First-principles data

Within HSE06, the K_{Ga} defect in β-gallium oxide (charge +1, spin 3/2, on the Ga site with 4 O at a mean 1.84 Å, about C1 symmetry, nucleus: Ga with 6 O at 1.88 to 2.11 Å, 5.07 Å from the atom with the most spin) (remark: a lower, rearranged state exists; the isotropic part lacks core polarization) is found to have a principal value of A(⁶⁹Ga) closest to zero of -31.6 MHz, a ⁶⁹Ga principal hyperfine coupling constant (second largest in magnitude) of -32.2 MHz and a ⁶⁹Ga principal hyperfine coupling constant (largest in magnitude) of -33.7 MHz. Pd on Ga's site in wurtzite GaN (P63mc) (charge +1, spin 1, about C3v symmetry, nucleus: Ga with 4 N at 1.93 to 1.98 Å, 3.18 Å from the atom with the most spin, mean of 3 alike) was studied in HSE06 (remark: the isotropic part lacks core polarization), where its principal value of A(⁶⁹Ga) closest to zero equals -17.5 MHz, its ⁶⁹Ga principal hyperfine coupling constant (second largest in magnitude) equals -18.8 MHz and its ⁶⁹Ga principal hyperfine coupling constant (largest in magnitude) equals -19.2 MHz.